With HSE06-D3(BJ)//r²SCAN+rVV10, we obtain for the etch step *TiF + *O + HF(g) + H2O(g) → *TiF-F + *O-H + H2O(g) (HF splitting its H-F bond over TiF and O, with H2O as the proton's relay) on fluorinated (110) surface of rutile TiO₂ carrying 5.2 F/nm² in terminal positions and 5.2 F/nm² in bridging positions (1.15 nm² slab cell) (remark: not checked against measurements; a better way to the gas may need less; a higher saddle may lie on the way; sensitive to the slab's thickness; the saddle covers only a later part of the step; the surface is metastable, as it has a lower form) an overall barrier (largest rise from any state to a later one, desorption included) of 1.65 eV.
Calculations on the ligand transfer F* + Al(CH3)3 → CH3* + AlF(CH3)2, which hands CH3 to a top Al atom (originally bonded to 5 F) on AlF₃ in amorphous form (1.39 nm² slab cell) with rev-vdW-DF2//r²SCAN+rVV10 (remark: r2SCAN+rVV10 missed its lab check on barriers; a higher saddle may lie on the way; a more strongly bound state lies off this path; one site of one small amorphous model) yield an overall barrier (largest rise from any state to a later one, desorption included) of 1.08 eV.
Calculations on the reaction O-H* + Zr(NEtMe)4 → O-Zr(NEtMe)3* + HNEtMe (first ligand exchange) on amorphous Ta₂O₅ with 4.7 OH groups per square nanometer (in-plane supercell area 1.27 nm²) with r²SCAN+rVV10 (remark: this method missed its lab check on barriers; no saddle was found; one patch of a glass that a learned potential made; the path ends above the lowest product, and the step's own rise may be far lower) yield an overall barrier (largest rise from any state to a later one, desorption included) of 1.12 eV.
Calculations on the etch step *Pd + *Cl → PdCl(g) (the Pd is an adatom, and takes Cl from the terrace) on Pd(111) with 1.0 Cl per nm² on its terrace (1.05 nm² cell) with RPBE//r²SCAN+rVV10 (remark: not checked against measurements; its electronic state is in doubt; the open-shell product is less sure; the saddle may be that of another motion) yield an overall barrier (largest rise from any state to a later one, desorption included) of 1.84 eV.
Calculations on inward diffusion of O at the Al/Rh-terminated RhAl(110) surface (1.3 O atoms/nm², from its most stable site on the surface to that up to 2.15 Å deep) with r²SCAN+rVV10 on rescaled rev-vdW-DF2 geometries (remark: not checked against measurements) yield an overall barrier (without zero-point energy) of 3.68 eV.
With r²SCAN+rVV10, we obtain for the ligand transfer F* + HCl → Cl* + HF, which hands Cl to a top Ca atom (originally bonded to 7 F) on CaF2(111) (1.52 nm² cell) (remark: this method missed its lab check on barriers; a higher saddle may lie on the way; a more strongly bound state lies off this path) an overall barrier (largest rise from any state to a later one, desorption included) of 0.46 eV.
Calculations on the etch step *W + *OH + HBr(g) → *W-Br + H2O(g) (HBr turning OH into H2O; once the site has reacted with 1 HBr) on bare monoclinic WO3(001) (1.08 nm² cell) with RPBE//r²SCAN+rVV10 (remark: not checked against measurements; a better way to the gas may need less; a higher saddle may lie on the way; no saddle was found) yield an overall barrier (largest rise from any state to a later one, desorption included) of 0.47 eV.
With r²SCAN+rVV10, we obtain for the etch step (*As)2(*AsF)GaF → the surface without it + GaF(g) (GaF leaving; once the site has reacted with 1 F2) on bare (110) surface of GaAs (A_cell = 1.35 nm²) (remark: not checked against measurements; a spin crossing wasn't calculated; it's only for a move to another site; the saddle may be that of another motion) an overall barrier (largest rise from any state to a later one, desorption included) of 2.60 eV.
Calculations on the reaction O-H* + Sn(NMe2)4 → O-Sn(NMe2)3* + HNMe2 (first ligand exchange) on hydroxylated monoclinic HfO2(-111), with 2.3 terminal OH and 2.3 bridging OH per nm² (1.31 nm² cell) with ωB97M-V//r²SCAN+rVV10 (remark: r2SCAN+rVV10 missed its lab check on barriers; the path ends above the lowest product, and the step's own rise may be far lower) yield an overall barrier (largest rise from any state to a later one, desorption included) of 0.65 eV.
With HSE06-D3(BJ)//r²SCAN+rVV10, we obtain for the reaction N-H* + N-Ga(NH2)2* → (N)2Ga(NH2)* + NH3 (condensation; following N-H* + GaMe3 → N-GaMe2* + CH4 and then N-GaMe2* + NH3 → N-GaMe(NH2)* + CH4 and then N-GaMe(NH2)* + NH3 → N-Ga(NH2)2* + CH4; the grafted Ga is bonded to one N and one NH2 of the surface) on β-Si₃N₄(0001) with NH₂ at 6.0 × 10¹⁴ cm⁻² and NH at 6.0 × 10¹⁴ cm⁻² (A_cell = 1.50 nm²) (remark: not checked against measurements; a higher saddle may lie on the way; the path ends above the lowest product, and the step's own rise may be far lower; the saddle covers only part of the step) an overall barrier (largest rise from any state to a later one, desorption included) of 0.98 eV.
Calculations on the reaction OH* + aniline → NHPh* + H2O (surface group's replacement) on amorphous InGaZnO4 with 6.9 OH per nm² (1.16 nm² cell) with HSE06-D3(BJ)//r²SCAN+rVV10 (remark: not checked against measurements; a higher saddle may lie on the way; one patch of a glass that a learned potential made; other bonds change too; the barrier may be largely the molecule's release from another site; the path ends above the lowest product, and the step's own rise may be far lower) yield an overall barrier (largest rise from any state to a later one, desorption included) of 1.33 eV.
Calculations on inward diffusion of H at the Sc-terminated ScSi(010) surface (axes c < a < b, the most weakly bound atom of an adsorbed layer of 10.3 H atoms/nm² (6 per cell), with the others left on the surface, from its most stable site on the surface to that up to 2.15 Å deep) with RPBE on rescaled rev-vdW-DF2 geometries (remark: not checked against measurements) yield an overall barrier (without zero-point energy) of 0.99 eV.
Calculations on outward diffusion of O at the Ru(10-10) surface (the most weakly bound atom of an adsorbed layer of 14.4 O atoms/nm² (10 per cell), with the others left on the surface, from its most stable site up to 2.15 Å deep to that on the surface) with BEEF-vdW on rescaled rev-vdW-DF2 geometries (remark: not checked against measurements) yield an overall barrier (without zero-point energy) of 0.66 eV.
Calculations on the etch step *MoI + *I → MoI2(g) (the Mo is an adatom, and takes I from the terrace) on Mo(110) + 0.9 I nm⁻² (terrace) (1.12 nm² slab cell) with RPBE//r²SCAN+rVV10 (remark: not checked against measurements; a higher saddle may lie on the way; the open-shell product is less sure) yield an overall barrier (largest rise from any state to a later one, desorption included) of 5.21 eV.
Calculations on the etch step (*C)3CH + OH(g) → (*C)3C• + H2O(g) (OH• taking H) on diamond(111) with H on all top C atoms, one apiece (0.88 nm² slab cell) with rev-vdW-DF2//r²SCAN+rVV10 (remark: r2SCAN+rVV10 missed its lab check on barriers; no saddle was found; semilocal DFT tends to lower or remove radicals' barriers) yield an overall barrier (largest rise from any state to a later one, desorption included) of 0.32 eV.
With BEEF-vdW on rescaled rev-vdW-DF2 geometries, we obtain for B diffusion into the Rh(100) surface (1.7 B/nm², most stable surface site → most stable subsurface site within the top 2.15 Å) (remark: not checked against measurements) an overall barrier (without zero-point energy) of 1.17 eV.
With ωB97M-V//r²SCAN+rVV10, we obtain for the etch step *Al + *OH + HI(g) → *Al-I + H2O(g) (HI turning OH into H2O) on amorphous Al2O3 with 7.2 OH per nm² (1.11 nm² cell) (remark: not checked against measurements; a better way to the gas may need less; a higher saddle may lie on the way; a lower path may exist; one patch of a glass that a learned potential made; other bonds change too; the saddle covers only a later part of the step; the surface is metastable, as it has a lower form) an overall barrier (largest rise from any state to a later one, desorption included) of 0.60 eV.
With BEEF-vdW on rescaled rev-vdW-DF2 geometries, we obtain for outward hopping of B at the Al termination of Al₃Ti(110) (1.4 B nm⁻², initial state: lowest-energy site 2.15–5 Å deep, final state: lowest-energy site ≤ 2.15 Å deep) (remark: not checked against measurements) an overall barrier (without zero-point energy) of 1.15 eV.
With r²SCAN+rVV10, we obtain for the ligand transfer F* + AlCl(CH3)2 → CH3* + AlFCl(CH3), which hands CH3 to a top Sc atom (originally bonded to 5 F; already with 1 CH3 in place of as many F) on 5-coordinated surface site of ScF₃ (100) (1.62 nm² slab cell) (remark: this method missed its lab check on barriers; a higher saddle may lie on the way; a lower path may exist; other bonds change too; the product has a lower form) an overall barrier (largest rise from any state to a later one, desorption included) of 4.18 eV.
With RPBE//r²SCAN+rVV10, we obtain for the ligand transfer F* + Al(CH3)3 → CH3* + AlF(CH3)2, which hands CH3 to a top Hf atom (originally bonded to 6 F; already with 1 CH3 in place of as many F) on (100) HfF₄ (1.52 nm² slab cell) (remark: r2SCAN+rVV10 missed its lab check on barriers; a higher saddle may lie on the way; a lower path may exist; a more strongly bound state lies off this path; the product has a lower form; the saddle may be that of another motion) an overall barrier (largest rise from any state to a later one, desorption included) of 1.05 eV.
With ωB97M-V//r²SCAN+rVV10, we obtain for the reaction O-H* + Ta(NMe2)5 → O-Ta(NMe2)4* + HNMe2 (first ligand exchange) on hydroxylated beta-Ga₂O₃ (010) surface with 5.8 terminal and 5.8 bridging OH groups per square nanometre (in-plane supercell area 1.37 nm²) (remark: r2SCAN+rVV10 missed its lab check on barriers; other bonds change too; the path ends above the lowest product, and the step's own rise may be far lower) an overall barrier (largest rise from any state to a later one, desorption included) of 0.49 eV.
With rev-vdW-DF2, we obtain for N migration toward the surface in a ferromagnetic Co(0001) slab (θ_N = 4.2 nm⁻² (2 atoms/cell), least-bound atom, IS: lowest minimum at depth 2.15–4.3 Å, FS: lowest subsurface minimum at depth ≤ 2.15 Å, rest of the adlayer still adsorbed) (remark: not checked against measurements) an overall barrier (without zero-point energy) of 1.46 eV, a zero-point correction to the barrier of -0.02 eV and a rate prefactor (300 °C) of 7.4e+12 s⁻¹.
With rev-vdW-DF2, we obtain for O migration toward the Si/Ti-terminated (0001) face of Ti₅Si₃ from just beneath it (2.1 O atoms/nm², from the most stable subsurface site within 2.15 Å of the surface to the most stable surface site) (remark: not checked against measurements) an overall barrier (without zero-point energy) of 1.50 eV, a zero-point correction to the barrier of -0.01 eV and a rate prefactor (300 °C) of 5.6e+12 s⁻¹.
With RPBE//r²SCAN+rVV10, we obtain for the ligand transfer F* + NbCl5 → Cl* + NbFCl4, which hands Cl to a top Zn atom (originally bonded to 5 F) on (110) ZnF₂ (1.65 nm² slab cell) (remark: r2SCAN+rVV10 missed its lab check on barriers; a higher saddle may lie on the way; a lower path may exist; a more strongly bound state lies off this path; the product has a lower form; the saddle may be that of another motion) an overall barrier (largest rise from any state to a later one, desorption included) of 0.46 eV.